- Bi$_{7}$SbO$_{12}$ in P1, No. 1: r2SCAN formation energy -1.3 eV atom⁻¹
- Ti$_{4}$Mo$_{3}$Ir in Pmmm, No. 47: r2SCAN+rVV10 formation energy -0.3 eV atom⁻¹
- ordered Ta$_{0.5}$Nb$_{0.5}$Mo in P4/mmm, No. 123: PBEsol formation energy -0.2 eV atom⁻¹
- Be$_{2}$ZnCdTe$_{4}$ in Pc, No. 7: r2SCAN formation energy -0.5 eV atom⁻¹